Computed values

Calculations on orthorhombic V2HfC3 in Immm, No. 71 with GGA-PBEsol yield a density of electronic states g(E) within roughly 0.4 eV on either side of the Fermi level of 0.469 states/eV per atom, an intraband plasma frequency ωp (isotropic average) of 4.693 eV, a direction-averaged ρλ of 10.29 10⁻¹⁶ Ω m² and a mixing energy relative to HfC and VC in the Fm-3m structure of 121.3 meV atom⁻¹.